DFT results

When Y2NP (space group R-3m) is calculated with DFT-LDA, the DOS near E_F (about ±0.2 eV) is 0.137 states/eV per atom. We ran r2SCAN+rVV10 on Ba2FeMoSe6 (space group #87) (P = 4.5 GPa) and found that its DOS near E_F (about ±0.2 eV) is 0.800 states/eV per atom, its spin polarization P close to the Fermi level is 7.02 % and its largest local magnetic moment (spin contribution) is 2.844 μ_B. When NbSTe (space group #187) is calculated with PBE+D3(BJ), the DOS near E_F (about ±0.2 eV) is 1.160 states/eV per atom, the C11 is 60.99 GPa, the C12 is 68.20 GPa, the C13 is 24.72 GPa, the C33 is 71.07 GPa and the C44 is 13.11 GPa. When ordered RuGe0.5Si0.5 (space group #123) is calculated with DFT (PBEsol), the DOS near E_F (about ±0.2 eV) is 0.167 states/eV per atom. We ran r2SCAN meta-GGA on Fe3Co2Ni (space group #65) and found that its DOS near E_F (about ±0.2 eV) is 0.826 states/eV per atom, its spin polarization P close to the Fermi level is -67.50 % and its largest local magnetic moment (spin contribution) is 3.055 μ_B. We ran WC on Zr3NbC4 (space group R-3m) and found that its DOS near E_F (about ±0.2 eV) is 0.274 states/eV per atom. When CoCuSn2 (space group #187) (-3% strain applied along the [11-20] axis) is calculated with DFT (PBEsol), the DOS near E_F (about ±0.2 eV) is 0.766 states/eV per atom. When ReMoO6 (space group #123) (ε_biax = +0.8% in the (001) plane) is calculated with DFT (PBEsol), the DOS near E_F (about ±0.2 eV) is 0.162 states/eV per atom and the direction-averaged in-plane stress σ_ip (positive for tension) is 5.069 GPa.